Computed values

According to PET-MAD-S 1.6 (machine-learned potential), AuAg in Pm-3m has a formation enthalpy of 0.0 eV per atom. Measurements on Ag0.5Au0.5 (alloy, Fm-3m) find a formation enthalpy of -0.95 kcal/mol (solid solution).